Relaxed structures from a DFT study of these cases:
- an O vacancy with added Se near the interface of amorphous SiO2 on amorphous InGaZnO4
- an O vacancy near the interface of amorphous SiO2 on amorphous InGaZnO4

They can include metastable forms and reference structures, such as a clean host or a free molecule. Learned potentials proposed many of the starting structures, and made any amorphous part.

A periodic cell (Ga20In20O149SeSi35Zn20, charge +6), relaxed in HSE06:
245
Lattice="11 0 0 0 11 0 0 0 26.3236" pbc="T T T"
Si 9.32 10.073 0.098
O 7.659 10.061 0.234
O 6.705 1.9 0.317
Zn 8.754 2.107 0.311
Zn 0.522 5.788 0.423
O 4.566 10.352 0.359
O 9.891 0.551 0.5
O 1.666 7.428 0.526
O 1.916 2.398 0.636
O 4.616 3.679 0.628
Ga 6.224 0.175 0.686
O 1.844 10.313 0.697
In 5.426 5.801 0.927
O 9.628 5.976 1.032
O 6.794 7.412 1.058
O 10.044 9.047 1.13
In 0.765 0.868 1.541
Ga 1.002 8.73 1.816
O 9.151 3.176 1.904
Zn 2.944 3.576 1.886
In 8.728 7.572 1.88
O 1.132 4.74 2.101
O 6.154 0.054 2.503
Zn 4.532 9.685 2.522
Ga 10.695 3.715 2.709
O 4.441 5.602 2.717
O 2.688 8.667 2.795
O 0.002 7.54 3.041
Zn 7.995 2.429 3.148
O 0.624 10.35 3.099
O 0.451 2.102 3.208
O 3.568 0.148 3.42
Zn 3.743 7.229 3.605
O 8.241 8.638 3.634
O 3.492 3.007 3.665
O 6.298 3.005 3.684
Zn 0.945 5.978 3.659
Zn 7.441 10.384 3.823
Ga 5.507 4.651 3.872
In 5.1 1.352 3.972
O 7.029 5.747 3.966
Ga 2.227 10.106 4.044
O 5.175 8.5 4.096
O 8.587 0.974 4.274
O 10.349 4.559 4.382
In 10.674 0.761 4.641
Zn 6.824 7.577 4.704
In 10.053 8.269 4.732
O 2.454 6.352 4.838
Ga 2.651 2.321 5.118
O 6.263 0.087 5.308
In 8.47 5.112 5.266
O 1.729 0.778 5.433
O 4.857 4.811 5.628
O 2.626 9.224 5.631
O 10.668 9.944 5.687
Zn 5.024 9.518 5.82
O 8.716 7.107 5.891
O 4.307 1.987 6.031
Zn 10.935 3.675 6.143
Ga 3.108 5.154 6.079
O 0.294 7.148 6.128
O 1.955 3.683 6.306
In 7.849 1.275 6.367
O 10.059 1.919 6.366
O 7.322 3.606 6.405
Ga 1.996 7.7 6.444
Ga 5.439 3.402 6.733
O 6.154 8.024 6.721
O 9.599 4.824 7.128
In 2.015 10.591 7.223
O 3.191 6.501 7.372
Ga 10.119 6.639 7.429
Zn 10.037 10.211 7.431
O 8.19 10.376 7.387
O 4.248 10.186 7.555
O 6.15 1.807 7.73
Ga 7.501 8.714 7.742
Ga 4.516 0.977 7.759
Zn 5.237 6.698 7.864
O 4.162 3.936 8.074
Ga 8.151 4.029 8.183
O 1.651 8.676 8.155
O 2.757 1.34 8.304
Zn 10.409 1.809 8.376
O 0.33 0.068 8.473
Ga 2.465 3.148 8.464
O 6.803 5.503 8.495
O 8.889 7.622 8.517
O 8.477 2.213 8.576
O 0.641 3.298 8.828
O 0.479 6.206 8.807
In 2.347 7.066 9.394
Ga 6.782 1.631 9.512
O 4.455 7.638 9.504
O 6.846 9.068 9.482
Ga 8.027 6.359 9.631
O 4.994 0.741 9.743
Ga 10.906 4.736 9.717
O 9.059 4.814 9.748
In 4.765 9.665 9.694
Zn 4.868 4.116 9.943
Zn 0.832 9.64 9.895
O 3.074 3.111 10.364
O 6.522 3.266 10.396
O 2.7 10.105 10.512
In 3.002 1.112 10.745
O 3.723 5.638 10.732
In 8.264 9.837 10.729
O 10.23 10.337 10.869
O 7.5 0.705 10.967
O 1.361 7.995 11.146
O 6.756 6.523 11.182
Ga 4.828 6.995 11.335
O 9.143 7.156 11.282
O 0.687 4.935 11.444
O 9.627 2.48 11.582
Zn 2.592 4.392 11.731
Ga 10.467 0.869 11.892
O 4.713 8.821 11.917
O 1.246 1.368 12.056
In 7.603 2.516 12.056
Se 7.888 7.082 12.401
O 7.453 8.722 12.444
In 0.301 6.821 12.515
In 2.667 9.184 12.545
Zn 10.682 3.732 12.612
O 3.668 0.428 12.703
O 5.741 2.328 13.027
O 4.781 6.762 13.291
O 9.649 10.9 13.431
O 3.331 4.564 13.547
O 2.182 7.057 13.523
Si 4.947 0.978 13.551
O 10.101 5.404 13.629
O 10.204 8.261 13.714
Ga 5.547 8.809 13.667
O 6.057 10.757 13.712
O 1.168 10.134 13.838
Si 3.435 6.158 14.017
In 1.874 1.281 14.086
O 8.288 2.127 14.121
O 10.982 2.541 14.096
Si 10.623 9.777 14.103
Zn 7.797 0.287 14.282
In 4.957 3.632 14.643
O 3.974 9.168 14.619
O 4.165 1.698 14.792
O 6.397 5.062 14.832
O 6.822 7.88 14.822
Si 9.644 2.447 14.996
Si 9.809 5.306 15.228
Zn 8.81 8.208 15.215
O 3.643 5.985 15.63
O 8.571 6.338 15.616
Si 6.879 6.37 15.583
O 9.318 3.862 15.685
O 9.989 9.735 15.695
O 1.723 1.65 16.024
O 9.885 1.322 16.12
O 0.074 5.792 16.064
Si 4.059 9.57 16.211
O 5.347 10.538 16.358
O 7.816 10.866 16.46
O 2.751 10.344 16.7
Si 9.439 10.933 16.741
O 4.422 3.821 16.812
Si 3.543 5.231 17.078
O 6.476 6.648 17.098
O 4.399 8.301 17.113
Si 2.353 0.838 17.244
Si 6.41 0.214 17.327
O 6.171 1.822 17.314
O 2.042 4.877 17.482
Si 0.549 5.515 17.598
O 3.645 1.55 17.931
Si 4.848 2.593 17.896
Si 5.287 7.297 18.004
O 4.283 6.043 18.244
O 9.89 10.643 18.218
O 0.561 6.976 18.268
O 1.282 0.677 18.419
O 10.559 4.511 18.364
O 6.498 10.588 18.791
Si 10.858 0.631 19.137
O 10.07 2.031 19.114
O 5.22 3.275 19.282
O 5.957 8.047 19.264
Si 10.318 3.534 19.644
O 2.56 8.019 19.61
Si 1.088 7.364 19.746
Si 5.899 9.56 19.918
O 4.335 9.852 20.172
O 3.083 4.154 20.444
O 9.052 4.019 20.525
O 0.129 8.441 20.46
O 0.055 0.049 20.602
O 0.64 3.48 20.559
Si 4.658 3.945 20.649
O 1.169 6.014 20.608
Si 3.296 8.803 20.826
O 5.314 5.409 20.881
Si 1.68 4.571 21.097
O 6.655 9.737 21.312
Si 0.575 9.724 21.359
O 2.172 9.646 21.616
O 4.028 7.676 21.739
O 4.94 2.99 21.91
Si 8.774 3.974 22.118
Si 4.98 6.42 22.103
O 7.492 3.075 22.475
O 6.384 7.018 22.592
O 1.815 4.648 22.701
O 8.533 5.463 22.716
O 6.066 0.862 22.841
O 10.125 3.459 22.846
O 8.838 8.093 22.8
O 10.883 9.727 22.794
Si 6.766 10.412 22.805
Si 6.072 2.459 22.93
O 8.363 10.655 23.022
Si 7.878 6.859 23.143
O 4.285 5.504 23.269
Si 9.42 9.494 23.374
Si 2.86 5.002 23.867
O 6.144 9.521 23.994
Si 10.527 3.448 24.405
O 5.699 2.92 24.457
O 0.66 2.317 24.676
O 2.364 6.285 24.742
O 2.919 3.642 24.782
O 7.731 6.829 24.777
O 9.628 9.481 24.975
O 2.902 0.857 25.127
O 9.076 3.169 25.137
O 10.852 4.897 25.097
O 2.911 9.041 25.08
Si 2.149 2.314 25.332
In 6.358 8.314 25.557
In 8.714 5.215 25.703
Si 2.836 7.521 25.68
Si 3.061 10.432 25.922
Si 5.877 3.214 26.029
O 4.407 7.234 26.111
O 6.822 4.535 26.288

A periodic cell (Ga20In20O150Si35Zn20), relaxed in r2SCAN:
245
Lattice="11 0 0 0 11 0 0 0 26.3236" pbc="T T T"
O 4.739 10.265 0.057
O 7.672 10.046 0.2
Si 9.338 10.03 0.176
O 6.723 1.856 0.279
O 4.591 3.649 0.53
O 1.577 7.41 0.515
O 9.924 0.507 0.573
Zn 8.762 2.1 0.578
Zn 0.485 5.706 0.577
Ga 6.243 0.158 0.732
O 1.999 2.409 0.662
O 2.022 10.349 0.701
In 5.389 5.749 0.936
O 9.579 5.934 1.012
O 6.692 7.409 1.138
O 9.986 8.957 1.206
In 0.879 0.815 1.584
Zn 2.92 3.652 1.998
In 8.654 7.446 1.988
Ga 0.948 8.577 1.974
O 9.037 3.157 2.139
O 1.07 4.683 2.192
O 6.113 10.815 2.49
O 4.304 5.433 2.666
Zn 4.632 9.445 2.74
O 2.675 8.495 2.843
Ga 10.643 3.627 2.858
O 6.066 2.885 3.078
O 10.932 7.392 3.12
O 0.673 10.23 3.067
O 0.449 2.005 3.231
O 3.608 10.97 3.387
Zn 7.895 2.48 3.54
O 3.376 2.842 3.675
Zn 3.657 7.021 3.702
O 8.164 8.488 3.73
Ga 5.513 4.499 3.772
Zn 7.446 10.267 3.837
Zn 0.81 5.831 3.929
In 5.064 1.296 3.979
O 7.031 5.602 3.97
Ga 2.251 10.004 4.099
O 8.634 0.767 4.211
O 5.136 8.237 4.219
O 10.327 4.494 4.506
In 10.693 0.627 4.665
Zn 6.8 7.378 4.851
In 9.95 8.113 4.853
O 2.419 6.174 4.954
Ga 2.64 2.258 5.219
O 6.222 10.943 5.267
O 1.789 0.635 5.417
O 7.317 2.984 5.503
O 4.866 4.671 5.504
In 8.258 4.893 5.571
O 2.672 9.069 5.654
O 10.758 9.785 5.678
Zn 5.021 9.431 5.869
O 4.348 1.948 6.022
O 8.613 6.941 6.005
Zn 10.893 3.586 6.225
O 0.186 6.951 6.189
Ga 3.209 5.013 6.252
In 7.907 1.075 6.354
O 10.112 1.78 6.375
O 1.913 3.588 6.393
Ga 1.884 7.588 6.461
Ga 5.689 3.434 6.711
O 6.13 7.976 6.839
O 9.567 4.604 7.315
O 8.3 10.147 7.299
In 2.123 10.509 7.261
O 3.098 6.471 7.429
Ga 9.957 6.473 7.542
Zn 10.162 10.012 7.476
O 6.849 4.678 7.553
O 4.288 10.196 7.576
Ga 4.575 1.01 7.733
O 6.258 1.775 7.689
O 4.111 4.016 7.934
Zn 4.944 6.969 7.921
Ga 7.473 8.631 7.936
O 1.518 8.624 8.11
O 2.812 1.366 8.32
O 0.425 0.031 8.419
Zn 10.486 1.718 8.4
Ga 2.475 3.18 8.475
O 8.571 2.035 8.628
Ga 8.12 3.852 8.608
O 8.592 7.293 8.652
O 0.324 6.179 8.87
O 0.653 3.237 8.978
Ga 6.853 1.492 9.538
In 2.178 7.097 9.464
O 4.272 7.796 9.524
O 6.898 9.212 9.632
O 5.073 0.79 9.728
Zn 4.987 4.345 9.771
Ga 10.833 4.685 9.804
In 4.815 9.725 9.844
O 8.962 4.836 9.983
Zn 0.864 9.777 9.973
O 6.691 3.298 10.106
Ga 7.906 6.384 10.151
O 3.264 3.219 10.305
O 6.131 5.984 10.396
O 2.749 10.222 10.526
In 3.048 1.235 10.727
O 3.367 5.784 10.653
O 10.306 10.661 10.777
In 8.401 9.829 10.969
O 7.548 0.792 11.141
O 1.375 8.204 11.159
Ga 4.756 6.884 11.293
O 9.518 7.867 11.273
O 0.63 5.061 11.455
O 9.723 2.698 11.576
Zn 2.488 4.377 11.638
O 8.37 7.067 11.828
Ga 10.589 1.092 11.882
In 7.664 2.762 11.972
O 4.802 8.721 11.98
O 1.349 1.703 12.094
In 0.235 7.026 12.44
O 3.817 0.514 12.567
In 2.747 9.297 12.605
Zn 10.733 3.904 12.731
O 5.674 2.632 12.844
O 7.59 9.523 12.904
O 4.579 6.191 13.114
O 9.926 0.133 13.421
Si 4.916 1.279 13.463
O 2.773 4.483 13.585
O 10.16 5.584 13.631
O 2.11 7.213 13.555
Ga 5.756 9.237 13.555
Zn 7.924 0.296 13.708
Zn 8.465 7.963 13.687
O 10.379 8.47 13.79
O 5.982 0.162 13.924
Si 3.169 6.071 13.921
O 1.349 10.352 13.872
O 8.25 2.198 14.045
In 1.848 1.59 14.155
O 10.92 2.709 14.229
Si 10.794 9.974 14.203
In 4.878 3.994 14.335
O 6.537 7.8 14.485
O 4.048 9.303 14.524
O 4.01 2.037 14.606
Si 9.502 2.604 15.026
O 6.44 5.074 14.985
Si 9.717 5.517 15.183
O 8.528 6.625 15.373
O 3.55 5.916 15.539
Si 6.856 6.538 15.452
O 9.146 4.078 15.6
O 10.343 10.116 15.762
O 1.672 1.801 16.149
O 10.98 5.85 16.118
Si 4.035 9.64 16.119
O 9.651 1.61 16.285
O 5.356 10.501 16.435
O 7.872 10.797 16.547
O 2.747 10.456 16.637
Si 9.469 0.07 16.722
O 4.4 3.832 16.793
Si 3.521 5.215 17.014
O 6.468 6.908 16.976
O 4.197 8.319 17.023
O 6.207 1.835 17.239
Si 6.484 0.224 17.285
Si 2.357 0.914 17.27
O 2.017 4.902 17.495
Si 0.528 5.556 17.595
Si 4.895 2.616 17.81
O 3.693 1.569 17.948
Si 5.213 7.396 17.865
O 4.295 6.075 18.143
O 9.908 10.778 18.239
O 0.615 7.018 18.28
O 10.552 4.589 18.449
O 1.348 0.736 18.52
O 6.481 10.71 18.824
Si 10.883 0.684 19.168
O 5.303 3.278 19.226
O 5.829 8.143 19.173
O 10.095 2.095 19.252
O 2.628 8.114 19.606
Si 10.336 3.608 19.722
Si 1.176 7.409 19.728
Si 5.907 9.626 19.879
O 4.373 9.954 20.295
O 3.128 4.077 20.402
O 0.186 8.439 20.48
O 0.073 0.057 20.637
O 0.666 3.546 20.623
Si 4.715 3.91 20.588
O 1.333 6.063 20.593
O 9.109 4.13 20.659
O 5.302 5.4 20.852
Si 3.348 8.849 20.863
Si 1.772 4.598 21.08
O 6.743 9.691 21.252
Si 0.599 9.731 21.382
O 4.072 7.682 21.745
O 2.197 9.65 21.666
O 5.011 2.959 21.858
Si 5.02 6.41 22.088
Si 8.819 3.961 22.246
O 7.54 3.022 22.491
O 6.472 6.954 22.492
O 1.898 4.677 22.677
O 6.109 0.799 22.791
O 10.909 9.697 22.818
Si 6.807 10.335 22.765
Si 6.104 2.4 22.915
O 8.911 8.022 22.89
O 10.149 3.393 22.96
O 8.544 5.395 22.989
O 8.399 10.592 23.038
O 4.348 5.516 23.287
Si 7.869 6.857 23.262
Si 9.463 9.453 23.446
Si 2.903 5.022 23.881
O 6.181 9.374 23.88
O 5.708 2.856 24.422
Si 10.56 3.369 24.533
O 0.728 2.261 24.718
O 2.356 6.308 24.702
O 2.944 3.649 24.756
O 7.628 6.881 24.867
O 2.872 9.024 25.037
O 9.712 9.479 25.032
O 2.997 0.877 25.085
O 10.899 4.841 25.159
O 9.137 3.062 25.293
Si 2.226 2.313 25.373
In 8.701 5.184 25.676
Si 2.772 7.525 25.7
In 6.219 8.42 25.675
Si 3.148 10.426 25.864
Si 5.886 3.166 26.013
O 4.332 7.223 26.148
O 6.816 4.507 26.223
